Simulation summary

crystal; symmetry; system; functional; remark; electron affinity χ [eV]
Rb₃CrH₆(1 1 0); Fm-3m; d_slab = 6.2 Å; HISS; -; 1.14
MoO2Cl2; Cc; sheet, 2 layers; hybrid DFT (HSE06); -; 5.71
SrMnF6; R-3m; (11-20) surface, 7.1 Å film; hybrid DFT (HSE06); -; 5.39
TlCO₂H(0 0 1); Pnna; d_slab = 8.7 Å; HISS+SOC; -; 3.04
NaBa₂RuO₆; -; (110) film, ~12 Å thick, outermost O replaced by C; hybrid DFT (HSE06); -; 4.74
Y₂LuScO₆(0 1 0); P2₁/c; d_slab = 5.5 Å; DFT-PBEsol; -; 2.47
In₂Al₃N₅(1 0 0); C2; d_slab = 3.6 Å; DFT-PBEsol; -; 4.33
In₃Al₂P₄As(1 0 0); C2; d_slab = 18.2 Å; WC; -; 3.99
PtBiS; P213; (001) surface, 6.3 Å film; DFT-PBEsol; -; 4.35
zirconium tetrafluoride; Ccce; sheet, 1L nanosheet; HSE06+D3; -; 3.61
Tl2MnSiSe4; I-42m; (100) surface, 11.9 Å film; HISS; not the ground state; 5.06
CsAlCl4; Pnma; (100) surface, 11.6 Å film; DFT-PBEsol; -; 1.83